Crystal & Space group & Case & experimental value & Method & Remark & Heat of formation [eV atom⁻¹] \\
\hline
Ti3NbCo4 & R-3m & - & - & PBEsol & - & -0.33 \\
Ti5Ta & P-62m & - & - & PBEsol & - & 0.06 \\
Cu$_{7}$Ag & P-6m2 & - & - & PBEsol & - & 0.06 \\
Ru$_{4}$Nb$_{3}$C$_{6}$ & R-3m & - & - & PET-OMAD-S (machine-learned potential) & - & -0.08 \\
Cd2SnMg2Se5 & I4mm & - & - & r2SCAN-L & doubtful: it includes the strain energy of another functional's geometry & -0.84 \\
CoAg$_{2}$Sn$_{4}$ & C2/m & - & - & r2SCAN+rVV10 & - & 0.04 \\
WVSi$_{4}$C$_{6}$ & P3m1 & - & - & PBEsol & - & 0.05 \\
RhCu & I41/amd & - & - & r2SCAN & - & 0.06 \\
FePt$_{5}$ & P4/mmm & - & - & TM & - & -0.10 \\
BaLi4Y4 & I4/mmm & - & - & r2SCAN & - & 0.30 \\
Bi2O3 & R3m & - & Bi2O3 (P21/c): formation enthalpy = -571 kJ/mol (298 K) & MACE-MPA-0 (machine-learned potential) & doubtful: it includes the strain energy of another functional's geometry & -1.26 \\
Pd$_{4}$AuCuSn$_{4}$ & Pm & - & - & PET-OMat-S (machine-learned potential) & - & -0.36 \\
Ti$_{2}$SnSe$_{6}$ & C2/m & - & - & r2SCAN+rVV10 & - & -0.98 \\
V2NbGe2 & P4/mbm & - & - & r2SCAN & - & -0.30 \\
Li$_{5}$PO & P4/mmm & - & - & RPA@r2SCAN & - & -1.17 \\
C$_{18}$H$_{14}$O$_{2}$Se$_{2}$ & P-1 & - & - & rVV10 & - & -0.08 \\
Mg$_{3}$Hg$_{2}$Zn$_{3}$S$_{8}$ & P3m1 & - & - & HSE06 & - & -0.96 \\
Ga$_{2}$B$_{3}$NAs$_{4}$ & R3m & - & - & r2SCAN & - & 0.22 \\
TiMoAs$_{2}$ & Pmc2$_{1}$ & - & - & MS-B86bl & doubtful: it includes the strain energy of another functional's geometry & -0.62 \\
ZrIrCuAl & P-43m & - & - & LDA & - & -0.58 \\
LaY$_{3}$Zn$_{3}$Ga & R-3m & ordered R-3m structure with 50% unlike-atom pairs & - & HSE06 & doubtful: it includes the strain energy of another functional's geometry & -0.45 \\
AuNiF6 & P-3 & - & - & r2SCAN & - & -1.48 \\
Sc4Si3GeO14 & R-3m & - & - & r2SCAN & - & -3.26 \\
LaPtPdIn & P6$_{3}$mc & - & - & r2SCAN & - & -0.96 \\
Zr$_{3}$NbGa$_{2}$C$_{2}$ & P-3m1 & ordered P-3m1 structure with 17% unlike-atom pairs & - & MACE-MPA-0 (machine-learned potential) & - & -0.71 \\
SnGeIn$_{2}$O$_{5}$ & P3m1 & - & - & rev-vdW-DF2 & - & -1.25 \\
C18H8S4 & P21/c & - & - & rVV10 & - & -0.02 \\
TiFeN & P4/nmm & - & - & rMS-RPBEl & - & -0.99 \\
Ca2Zr3O8 & C2/m & - & - & PBEsol & - & -3.41 \\
YTaIr$_{2}$Sb$_{2}$ & Pmn2$_{1}$ & - & - & r2SCAN & - & -0.89 \\
AlInSi$_{2}$O$_{6}$ & P312 & - & - & rev-vdW-DF2 & - & -2.01 \\
Cr$_{4}$BC & I422 & - & - & MACE-MPA-0 (machine-learned potential) & - & -0.21 \\